We ran PBEsol on Cs2KRbAg2Sb2 in Pm and found that its ΔEf is -0.37 eV per atom.
When Au5Cu in P4/mmm is calculated with SOGGA, the ΔEf is -0.03 eV per atom.
We ran PET-OMat-S (machine-learned potential) on V2PdC in R3m and found that its ΔEf is -0.46 eV per atom.
When Sn3S2Te in P-3m1 is calculated with r2SCAN, the ΔEf is -0.34 eV per atom.
When MgCdZn4Se2Te4 in C222 is calculated with PBEsol, the ΔEf is -0.52 eV per atom.
We ran rSCAN on Ta2WB6 in R-3m and found that its ΔEf is -0.47 eV per atom.
When ordered CaS0.75Se0.25 in Pm-3m is calculated with r2SCAN, the ΔEf is -2.43 eV per atom.
We ran r2SCAN on La2Co4Sb3As in Amm2 and found that its ΔEf is -0.56 eV per atom.
We ran rev-vdW-DF2 on MoTiSiGe3 in C2 (remark: doubtful: it includes the strain energy of another functional's geometry) and found that its ΔEf is -0.21 eV per atom.
We ran r2SCAN-L on Sn5S2SeTe2 in C2/m (remark: doubtful: it includes the strain energy of another functional's geometry) and found that its ΔEf is -0.34 eV per atom.
We ran r2SCAN on SrCu4In in F-43m and found that its ΔEf is -0.08 eV per atom.
When RhNiP in P4/nmm is calculated with r2SCAN, the ΔEf is -0.71 eV per atom.